{"compound": "hexagonal boron nitride", "system": "Si on the B site (Si_B), at the measured lattice, charge 0, spin 1/2, about C3v symmetry, nucleus: B with 3 N at 1.44 to 1.45 Å, 4.4 Å from the atom with the most spin, mean of 3 alike", "method": "r2SCAN on HSE06 geometries", "remark": "in a test radical the isotropic part was over 25% off the all-electron value", "isotropic hyperfine parameter a for ¹¹B [MHz]": 0.23, "¹¹B anisotropic hyperfine constant b (A∥ = a + 2b) [MHz]": 0.22}